S2Te2VW [P-6m2] | PBE+D3(BJ) | density of states within about 0.4 eV of the Fermi level 0.430 states/eV per atom | spin polarisation near the Fermi level -23.87 % | largest spin moment on one atom 0.672 μB
GaN10Sc6Y3 [Amm2] | PET-MAD-S 1.6 (machine-learned potential) | volume 12.3 Å³/atom